DFT results

DD-PBE0 predicts that oxygen interstitial defect in a-In-Zn-O, In/Zn = 5/1 (remark: a learned potential made the glass; not checked against measurements, and a related check on crystals missed) has a standard deviation over sites of the Fermi level at which charge states 0 and -2 have equal formation energy of 0.14 eV. PBEsol ΔSCF on r²SCAN+rVV10 geometries gives an O atom (bonded to H and C; donating an H bond to O) of intact adsorbed hexafluoroacetylacetone (enol) on bare Cu2O(111) (coverage 0.81 per nm²) (remark: not checked against measurements; another termination may be more stable; the surface is metastable, as it has a lower form; includes a rearrangement of the slab; at best metastable, as a reacted form is lower) an O 1s binding energy shift referenced to the O bonded to H and C in gas-phase Hhfac of -2.78 eV. PBEsol ΔSCF on r²SCAN+rVV10 geometries gives a Cl atom (in ClH2Si; bonded to Si, and to Pt of the surface) of the adsorbed product of the step SiH2Cl2 → SiH2Cl* + Cl* on bare Pt(111) (coverage 0.94 per nm²) (remark: not checked against measurements; the program warned about the relaxation's electronic state; the product may have lower forms) a Cl 2p3/2 binding energy shift relative to Cl bonded to Si in gas-phase SiH2Cl2 (work function of the adsorbate-free surface added) of -1.95 eV. ωB97M-V/SMD//B3LYP-D4 gives Si-O bond rupture in the Si(C6H5)(OH)2-OSiH3 model cluster by H3PO4-assisted water attack in aqueous solution, representing a low-k film or a silane monolayer (3 further explicit waters, etchant at 1 mol/L, associative path) (remark: this method missed its lab check) a ΔE_elec of the product complex vs. separated reactants of -33.3 kJ mol⁻¹. r²SCAN+rVV10//rev-vdW-DF2 predicts that adsorbed CH2C(C)CC on Al/Ru-terminated RuAl(110) (remark: the same calculation in rev-vdW-DF2 missed its lab check; the slab's lower magnetic state isn't used) has an energy of formation from CH4(g) and H2(g) of 6.78 eV. r2SCAN predicts that the O_P-O_P associate in zinc blende GaP (charge -2, C1 symmetry, local vibrational mode: the highest of 5, mainly a stretch of Ga-O) (remark: the cell may be too small) has a harmonic wavenumber shift Δν̃ of the doubly ¹⁸O-labeled defect relative to the ¹⁶O/¹⁶O defect of -31.1 cm⁻¹. PBEsol on HSE06 geometries predicts that Mg on Si's site next to interstitial C in 4H-SiC (P63mc) (4H polytype, charge -1, spin 1/2, on the quasi-cubic site of Si, about Cs symmetry, nucleus: Si with 5 C at 1.85 to 1.95 Å, 1.95 Å from the atom with the most spin) (remark: the isotropic part lacks core polarization) has a ²⁹Si Fermi contact term of 14.1 MHz and an anisotropic ²⁹Si hyperfine constant b (A∥ = a + 2b) of -2.14 MHz. r²SCAN+rVV10 gives the band of the rock of CH3 bonded to N (mixed with the antisymmetric N-C stretch of CH3 bonded to N; the lower in wavenumber of 2 such; 9 modes per cell) at the reacting site after the step Hf-O-H* + Zr(NMe2)4 → Hf-O-Zr(NMe2)3* + HNMe2 (earlier: HfCl4 binds at O-H and loses Cl as HCl, then H2O replaces the grafted group's Cl with OH, releasing HCl (three times)) on α-cristobalite SiO2(101) slab bearing 4.9 single silanols (≡Si-OH) per square nanometer of surface (1.6 nm² cell) (remark: such values missed their lab check in r2SCAN+rVV10; the product may have lower forms) an ω_harm (lowest mode of the band) of 1065 cm⁻¹ and a highest harmonic normal-mode frequency within the band of 1147 cm⁻¹. RPBE//rev-vdW-DF2 predicts that the reaction WBr5(g) + 5/2 HCOOH(g) → W(s) + 5/2 CO2(g) + 5 HBr(g) (remark: this method missed its lab check, putting depositions too far uphill) has a reaction energy from total electronic energies of 0.46 eV, a reaction Gibbs energy at 200 °C with all gaseous species at partial pressures of 1 bar of -2.43 eV, a reaction Gibbs energy at 300 °C with all gaseous species at partial pressures of 1 bar of -2.93 eV and a reaction Gibbs energy at 400 °C with all gaseous species at partial pressures of 1 bar of -3.42 eV. HSE06 gives the N_Ge–H complex near the Ge(001)/GeO2 interface (4.0 Å into the Ge from interface 1) (remark: one site in one model; this method missed its lab check) an isotropic 73Ge hyperfine splitting constant of the atom bearing the most spin density, in the -1 charge state of -190.2 MHz. r²SCAN+rVV10 predicts that Pca21-phase HfO2 with calcium on 3.12% of its cation sites, 1.56% of its O sites vacant to compensate and a further 3.12% vacant without compensation (stress-free, one quasi-random Hf31CaO61 cell) has a V/N_cation of 33.13 Å3 and a mean polar displacement of the anions from their fluorite sites of 0.281 angstrom. r²SCAN+rVV10//rev-vdW-DF2 gives the decomposition of chemisorbed or physisorbed Hf(NH2)Br2 to surface-bound Hf(NH2)Br and Br on Hf/N-terminated HfN(100) (remark: the same calculation in rev-vdW-DF2 missed its lab check) an intrinsic activation energy of the surface step, from the adsorbed reactant of 0.23 eV. PBEsol ΔSCF on r²SCAN+rVV10 geometries predicts that an O atom (bonded to H and O, and to Hf of the surface; donating an H bond to F, donating an H bond to O; one of 2 alike) of intact adsorbed H2O2 on fluorinated monoclinic HfO2(001) with 7.6 × 10¹⁴ bridging F atoms/cm² (coverage 0.95 per nm²) (remark: not checked against measurements; one of several forms of this termination; the surface is metastable, as it has a lower form; less sure, as electrons probably drifted into a level that the hole pulls down) has an O 1s BE shift (ref. O bound to H and O in H2O2 gas) of -0.69 eV. optB88-vdW//rev-vdW-DF2 gives dissociation of adsorbed SiHCl3 into SiHCl2* and Cl* on Si-terminated CoSi2(111) bearing 1.8 PF3 per nm² (1.12 nm² cell) (remark: not checked against measurements) a Δ_rE for separately adsorbed species of -0.48 eV. HSE06 gives C on O's site with added F near the interface of amorphous SiO2 on amorphous InGaZnO4 (5.4 Å into the amorphous InGaZnO4 from interface 1) (remark: one site in one model; includes a wider rearrangement of the stack; a lower state of another sort isn't counted; an unsure charge correction; not checked against measurements) a passivation reaction energy referenced to F2 molecules, with the Fermi level at mid-gap of amorphous InGaZnO4 (negative = exothermic) of -3.91 eV and an energy change on passivation from HF, evolving 1/2 H2, with the Fermi level at midgap of amorphous InGaZnO4 (exothermic < 0) of -1.01 eV. r²SCAN+rVV10 predicts that polar orthorhombic (Pca21) ZrO2 with La on 6.25% of the cation sites and compensating vacancies on 1.56% of the O sites ((111) film at -1% biaxial strain, one quasi-random Zr30La2O63 cell, uniform polarization reversal through the tetragonal structure) has an average anion displacement relative to the cations of 0.506 angstrom and an effective charge of an anion over its travel of -1.97 e.